DFT results

Within r²SCAN+rVV10, the (001) face of Ba3PtO (No. 62) is found to have a work function of 2.49 eV.
Within r²SCAN, tetragonal Ruddlesden-Popper Sr3Hf2O7 (No. 139) is found to have a magnetic moment of 0.00 μB per atom.
Measurements on BaTiO3 (P4mm) find a density of 6.017 g/cm³ (theoretical (fully dense) density). barium metatitanate (No. 194) (spin-paired calculation) was studied in r²SCAN+rVV10, where its density equals 5.77 g/cm³ and its cohesive energy equals 6.59 eV/atom.
Within PBEsol, C: diamond with 1 N, 2 Si and 1 H added, and 4 C removed, in charge state −1, structure d69789 is found to have an energy from the start of 1.32 eV.